First-principles data

HSE06 ΔSCF on r²SCAN+rVV10 geometries run on (111)-oriented bixbyite In2O3 with a bare surface, surface In atom (bonded to 5 O; 0.9 Å below the surface's top heavy atom; one of 12 alike) (remark: its calibration, in a metal, may not carry over) finished: vacuum-referenced In 3d5/2 core-level binding energy calibrated against one experimental peak = 449.60 eV
HSE06 ΔSCF on r²SCAN+rVV10 geometries run on bare, unpassivated amorphous InGaZnO4, surface In atom (bonded to 4 O, and to Cl of the adsorbate; 1.2 Å below the adsorbate-free surface's top heavy atom) beside intact adsorbed MoO2Cl2, θ = 0.86 nm⁻² (remark: its lab check passed, but had no case like this; one small patch, and a learned potential made the glass; partly dissociated, with a bond stretched by over 18%; its calibration, in a metal, may not carry over; at best metastable, as a reacted form is lower) finished: In 3d5/2 XPS peak position on a binding-energy scale zeroed at the adsorbate-free surface's vacuum level and calibrated with one measured line = 450.93 eV